Computed values

W2IrCu [Cmmm]; optB88-vdW; formation energy per atom: 0.06 eV per atom
monoclinic K2YInO4 (potassium yttrium indium oxide) [#10]; r2SCAN+D3(BJ); formation energy per atom: -2.45 eV per atom
cubic Pt-Ru compound PtRu3 [#221]; TPSS; formation energy per atom: 0.06 eV per atom
orthorhombic ordered In0.8Ga0.2As0.2Sb0.8 [#44]; DFT (r2SCAN); formation energy per atom: -0.25 eV per atom
tetragonal Al4GeAs2Se [#121]; r2SCAN+D3(BJ)-ATM+SOC (remark: doubtful: it includes the strain energy of another functional's geometry); formation energy per atom: -0.51 eV per atom
orthorhombic Ge2Sn5C [#25]; hybrid DFT (HSE06); formation energy per atom: 0.45 eV per atom
Mg4SnGeO8 [F-43m]; MS1; formation energy per atom: -2.41 eV per atom
SrSF [C2/m]; hybrid DFT (HSE06); formation energy per atom: -2.79 eV per atom
cubic Y-Co-Ga compound YCo4Ga [#216]; DFT (LDA) (remark: doubtful); formation energy per atom: -0.23 eV per atom
Hg7STe6 [R-3m]; DFT (r2SCAN); formation energy per atom: -0.04 eV per atom
tetragonal Al-Hf-Zn compound Al2HfZn3 [#123]; PET-MAD-S 1.6 (machine-learned potential); formation energy per atom: -0.09 eV per atom
AuHg2GaS4 [I-42m]; MS1; formation energy per atom: -0.21 eV per atom
tetragonal HfSiS4 [#141]; DFT (LDA) (remark: doubtful: it includes the strain energy of another functional's geometry); formation energy per atom: -1.15 eV per atom
monoclinic Hf5ZrC (hafnium zirconium carbide) [#8]; AM05 (remark: doubtful: it includes the strain energy of another functional's geometry); formation energy per atom: -0.24 eV per atom
trigonal ordered Ba0.5Ca0.5ZnGe [#164]; DFT-PBEsol; formation energy per atom: -0.54 eV per atom
tetragonal YCo2NiB (yttrium cobalt nickel boride) [#123]; DFT (r2SCAN); formation energy per atom: -0.26 eV per atom
tetragonal Mg-Zn-Cu compound Mg4ZnCu3 [#123]; DFT (LDA); formation energy per atom: -0.07 eV per atom
cubic Sr6ZrO8 (strontium zirconium oxide) [#225]; vdW-DF; formation energy per atom: -3.27 eV per atom
tetragonal YRuZnSi2 (yttrium ruthenium zinc silicide) [#119]; DFT (r2SCAN); formation energy per atom: -0.66 eV per atom
TiPt5 [Cmmm]; MS-B86bl (remark: doubtful: it includes the strain energy of another functional's geometry); formation energy per atom: -0.67 eV per atom
TiMnIrSn [F-43m]; MACE-MPA-0 (machine-learned potential); formation energy per atom: -0.38 eV per atom
orthorhombic W-Ni-Pt compound W2NiPt [#47]; hybrid DFT (HSE06); formation energy per atom: 0.00 eV per atom
monoclinic ordered Cs2Si0.5Ge0.5S3 [#8]; DFT (LDA); formation energy per atom: -1.18 eV per atom
tetragonal Hf-Pt-Cu compound Hf3PtCu2 [#123]; DFT (r2SCAN); formation energy per atom: -0.42 eV per atom